r2SCAN predicts that monoclinic Sc3AsSe2 (space group No. 12) has an imaginary part of the interband dielectric function at 0.5 eV of 32, an imaginary part of the interband dielectric function at 0.75 eV of 14, an imaginary part of the interband dielectric function at 1 eV of 5.0, an imaginary part of the interband dielectric function at 1.25 eV of 3.0, an imaginary part of the interband dielectric function at 1.5 eV of 2.4 and an imaginary part of the interband dielectric function at 2 eV of 2.6. r2SCAN gives orthorhombic V2Ni3Pd (space group No. 25) a plasma energy of 4.73 eV, a r.m.s. Fermi speed of 3.51 ×10⁵ m/s, a bulk resistivity × electron mean free path of 8.11 ×10⁻¹⁶ Ω m², a minimum plasma frequency of 2.42 eV, a ħω_p (max) of 6.05 eV and a resistivity scaling figure of merit ρλ for the best axis of 5.14 ×10⁻¹⁶ Ω m². r2SCAN gives tetragonal MnRh2Al3 (space group No. 123) an imaginary part of the interband dielectric function at 0.5 eV of 31, an imaginary part of the interband dielectric function at 0.75 eV of 32, an imaginary part of the interband dielectric function at 1 eV of 28, an imaginary part of the interband dielectric function at 1.25 eV of 22, an imaginary part of the interband dielectric function at 1.5 eV of 20 and an imaginary part of the interband dielectric function at 2 eV of 16. r2SCAN predicts that trigonal La2Pd4AlSn (space group No. 164) has a bulk modulus of 89 GPa.